Simulation summary

Crystal  Space group  Case  experiment  Theory  Net moment [μB/atom]
K3B2V3O12  P-62m  -  -  r2SCAN meta-GGA  0.0
MoMnB8  P2/m  -  -  DFT (PBE)  0.1
cubic SrRuO3  -  under 5 GPa pressure  SrRuO3 (orthorhombic) at ambient pressure: saturation moment per atom = 0.28 μB (low temperature)  r2SCAN meta-GGA  0.4
Li4V5O12  P-3  -  -  PBE+U  0.2